When Cd2Ge7O16 (space group P-4b2) is calculated with r2SCAN meta-GGA, the bulk/shear modulus ratio is 3.15, the longitudinal acoustic velocity is 5.81 km/s, the shear sound velocity is 2.75 km/s, the average sound velocity is 3.09 km/s, the Debye temp. is 403 K and the lower limit of lattice thermal conductivity is 1.2 W m⁻¹ K⁻¹.
When PtTe (space group Cmcm) is calculated with r2SCAN meta-GGA (remark: metallic, and in good metals electrons carry most of the heat), the electronic thermal conductivity κ_e at 300 K estimated using the Wiedemann-Franz law is 64 W m⁻¹ K⁻¹, the bulk/shear modulus ratio is 2.85, the longitudinal acoustic velocity is 3.42 km/s, the shear sound velocity is 1.67 km/s, the average sound velocity is 1.88 km/s, the Debye temp. is 198 K and the lower limit of lattice thermal conductivity is 0.47 W m⁻¹ K⁻¹.
When C12H12Ag2CoN8 (space group P-421c) is calculated with r²SCAN+rVV10, the Co local moment is 2.38 Bohr magnetons.
We ran r2SCAN meta-GGA on BaCuO2Br (space group Cmcm) and found that its slope of E_g versus pressure is 4.8 meV/GPa, its calculated volumetric deformation potential of the energy gap is -0.19 eV, its calculated V(∂E_g^dir/∂V) is -0.25 eV and its bulk modulus B is 38.4 GPa.
We ran r2SCAN meta-GGA on GdYbCd2 (space group Fm-3m) and found that its density of electronic states at ε_F is 0.80 per eV per atom.
We ran r2SCAN meta-GGA on Y4Co3Ge8 (space group Pmm2) and found that its elastic tensor component C11 is 181 GPa, its elastic tensor component C12 is 56.7 GPa, its elastic tensor component C13 is 78.4 GPa, its elastic tensor component C22 is 172 GPa, its elastic tensor component C23 is 68.2 GPa and its elastic tensor component C33 is 154 GPa.
We ran HSE06 hybrid DFT on C2H9GeNO (space group Pnma) and found that its calculated energy gap is 4.93 eV.
We ran r2SCAN meta-GGA on Nb3InB2 (space group P63/mmc) and found that its bare conduction-electron plasma energy E_p is 2.76 eV, its lowest bare plasma energy over all polarisations is 2.53 eV, its energy of the lowest plasmon mode is 19.17 eV, its fraction of incident sunlight absorbed by an opaque specimen is 48 %, its luminous transmittance of a 10 nm thick film is 24 % and its energy width ΔE of the hyperbolic window is 0.00 eV.